Computed values

formula & symmetry & theory & result \\
\hline
Al₂In₄N₃P₃ & No. 8 & PET-OMat-S (machine-learned potential) & volume 18.9 Å³/atom \\
alpha-cesium lead iodide & No. 221 & HSE06 & calculated band gap 1.93 eV \\